Simulation summary

When single-layer GaSe-structured AlSe atop a polar single layer of α-In₂Se₃-structured Ga₂Se₃ (1×1 on 1×1 cells, the polar layer strained to fit, as the polar layer's dipole switches from away from GaSe-type AlSe to toward it) is calculated with rev-vdW-DF2 (remark: not checked against measurements), the variation of the out-of-plane electrostatic potential step Δφ (upper vacuum minus lower vacuum) is 2.158 V and the change in the mean electrostatic potential at GaSe-type AlSe's atoms relative to the polar layer's is 1.037 V.
When single-layer Bi₂Se₃ on top of polar single-layer α-In₂Se₃ (1×1-on-1×1 interface, polar layer strained to the common lattice, its dipole toward Bi₂Se₃ relative to its dipole pointing away) is calculated with optB86b-vdW (remark: not checked against measurements), the variation of the out-of-plane electrostatic potential step Δφ (upper vacuum minus lower vacuum) is 2.115 V.
We ran HSE06-D3(BJ) on r2SCAN+rVV10 geometries on a HfS₂/CuInP₂Se₆ heterostructure (monolayer on polar monolayer) (√3×√3 on 1×1, rotated 30°, polar layer strained to match, dipole switched from pointing away from HfS₂ to pointing toward it) (remark: not checked against measurements) and found that its variation of the out-of-plane electrostatic potential step Δφ (upper vacuum minus lower vacuum) is 0.711 V.